Calculated properties

## orthorhombic barium chloride, (010) surface, 9.4 Å thick
HSE06@PBE results
ionisation energy: 7.66 eV

## ordered MgS0.5Te0.5 (space group Cm), (010) surface, 10.8 Å thick
PW91 results
ionisation energy: 5.73 eV

## Ge4S2SeTe (space group Pm), sheet, 1 monolayer
rev-vdW-DF2 results
remark: doubtful
ionisation energy: 4.37 eV

## Sb4SSeTe4 (space group Pm), sheet, 2-layer slab
PBEsol+D3(BJ) results
remark: doubtful
ionisation energy: 5.50 eV

## cubic SbNa3, (110) surface, 10.7 Å thick
r2SCAN meta-GGA results
ionisation energy: 3.36 eV
measured: SbNa3 (P63/mmc): ionisation energy = 3.1 eV (film, effective photoemission threshold of photocathode)

## beta-gallium(II) sulfide (space group P6_3/mmc), sheet, 1 monolayer
r²SCAN+rVV10 results
ionisation energy: 6.58 eV
measured: GaS (P63/mmc): ionisation energy = 6.5 eV

## gallium aluminum arsenide GaAl2As3, (010) film, thickness ≈ 12 Å, indexed as {110} in the underlying cubic cell
PW91 results
ionisation energy: 5.21 eV

## wurtzite Si0.5Ge0.5 (space group P6_3mc), (11-20) surface, 7.9 Å slab, dangling bonds saturated with H
DFT-LDA results
ionisation energy: 4.85 eV